Calculated properties

La4Y3AlO12 (P-1) | MS1 | computed minimum direct band gap 4.796 eV
stannite Cu2CdGeTe4, +1.2% biaxial strain parallel to (001) | B3LYP | computed minimum direct band gap 0.890 eV
Sr6SSe3Te2 (C2/m), in the Ba6SSe3Te2 lattice | r2SCAN | computed minimum direct band gap 2.678 eV
Li5NBr2 (Immm), +3% biaxial strain parallel to (001) | HSE06 | computed minimum direct band gap 3.338 eV | E(ε) − E(0) 6.279 meV/atom | average in-plane normal stress (+ tensile, − compressive) 1.942 GPa
C4H6N4O3S2 (P-1), -1.5% biaxial strain in the (100) plane, other dimensions held | DD-r2SCANH | computed minimum direct band gap 6.128 eV
Tl2LiGaF6 (Fm-3m) | HSE06 | computed minimum direct band gap 5.457 eV
ordered CsLaTe0.5Se1.5 (P3m1), +1% biaxial strain parallel to (11-20) | GW (G0W0@HSE06) | computed minimum direct band gap 3.342 eV
CdPb7Te8 (R3m) | BEEF-vdW | computed minimum direct band gap 0.818 eV
thortveitite (Sc2Si2O7) (C2/m) | HSE06 | computed minimum direct band gap 6.620 eV
FeGaAl (I4mm), pressure: 6 GPa | PBE0 | computed minimum direct band gap 2.171 eV
C26H26S2 (P-1) | DD-r2SCANH | computed minimum direct band gap 4.173 eV
K2CdTiO4 (I-4), under +1.12% shear between [001] and [110] | vdW-DF-C09 | computed minimum direct band gap 3.350 eV
Ge4SiC3 (Pmm2) | mBEEF | computed minimum direct band gap 0.962 eV
C5H5ClIN (P21/m) | HSE06+D3 | computed minimum direct band gap 3.109 eV
Ta3NbO10 (P1) | mTASK | computed minimum direct band gap 4.239 eV
KInO2 (R-3m), in the AgInO2 lattice | HSE06 | computed minimum direct band gap 2.764 eV